compound, system, functional, remark, "−E_form per atom of the adsorbed cluster, relative to isolated adatoms (positive = stable) [eV]", energy cost of splitting off one atom as an isolated adatom [eV], "E_f/atom, referenced to the bulk metal [eV]", "per-atom atomization energy of the supported cluster, to free atoms and the bare surface [eV]", fragmentation energy into adsorbed clusters of 4 and 2 atoms [eV], fragmentation energy into adsorbed clusters of 3 and 3 atoms [eV]
Ag_6 on TiN(111) whose next N layer is fully replaced by F, "most stable cluster geometry obtained, surface reaction not included", r2SCAN+rVV10, "this method missed its lab check; a larger cell may hold a lower, longer shape; an idealized termination", 1.53, 2.42, 1.43, 1.74, 2.55, 3.02